Simulation summary

gas-phase dissociative electron attachment e⁻ + BCl2(NEtMe) → BCl(NEtMe)⁻ + Cl by B2GP-PLYP-D3(BJ)//ωB97X-D3(BJ) (remark: not checked against measurements) -> thermochemical threshold at 0 K 4.64 eV
the gas-phase dissociative electron attachment e⁻ + CrMe → Cr + CH3⁻ by ωB97M-V//ωB97X-D3(BJ) (remark: not checked against measurements) -> thermochemical threshold at 0 K 1.92 eV
the gas-phase dissociative ionization e⁻ + AlH2(NEtMe) → AlH2 + NEtMe⁺ (rearranged) + 2 e⁻ by B2GP-PLYP-D3(BJ)//ωB97X-D3(BJ) (remark: not checked against measurements) -> thermochemical threshold at 0 K 9.21 eV
the gas-phase dissociative electron attachment e⁻ + WOI → WO + I⁻ by r2SCAN-D4//ωB97X-D3(BJ) (remark: not checked against measurements; a ground state's spin is unsure) -> thermochemical threshold at 0 K 0.57 eV
gas-phase ion-pair process e⁻ + WO₂(OH) → WO₂⁺ + OH⁻ + e⁻ by CCSD(T)//ωB97X-D3(BJ) (remark: not checked against measurements) -> thermochemical threshold at 0 K 12.13 eV
dissociation of an isolated TaF₅(AsH₃) molecule into TaF₄(AsH₃) and F⁻ upon capture of a free electron by r2SCAN-D4//ωB97X-D3(BJ) (remark: not checked against measurements) -> thermochemical threshold at 0 K 2.98 eV
W(CO)₅⁺ + NH₃ + 2e⁻ channel in electron ionization of gas-phase W(CO)₅(NH₃) by B2GP-PLYP-D3(BJ)//ωB97X-D3(BJ) (remark: not checked against measurements) -> thermochemical threshold at 0 K 9.90 eV
the gas-phase dissociative ionization e⁻ + SiEtF3 → SiF3 + C2H5⁺ + 2 e⁻ by CCSD(T)//ωB97X-D3(BJ) (remark: not checked against measurements) -> thermochemical threshold at 0 K 12.28 eV